DFT results

ZrTi5O6 (P-62m); DFT-HSE06; atomic volume: 10 Å3/atom
LaPdGa (Imm2); vdW-DF-cx; D(E) averaged from about 0.4 eV below to about 0.4 eV above E_F: 0.684 states/eV per atom
InGaN2 (R3m); DFT-r2SCAN; min. optical phonon freq. at Γ (imag. as negative): 64.12 cm⁻¹
BaSrTi2N4 (I-4); WC (remark: doubtful: it includes the strain energy of another functional's geometry); enthalpy of formation: -1.4 eV/atom
GaBP2 (P3m1), +2% [1-100] uniaxial strain, lateral dimensions fixed; DFT-PBEsol; theoretical direct band gap: 0.805 eV
CsTlHfF6 (P312); B3PW91; theoretical direct band gap: 7.037 eV
Fe4Pd6ZnAg (I4/mmm); DFT-HSE06 (remark: doubtful: the cell isn't fully relaxed); D(E) averaged from about 0.4 eV below to about 0.4 eV above E_F: 0.339 states/eV per atom; spin polarization near the Fermi level: -47.65 %; highest spin magnetic moment among all atomic sites: 3.717 μ_B
Ca2Pt3Ag (R-3m); DFT-r2SCAN; enthalpy of formation: -0.8 eV/atom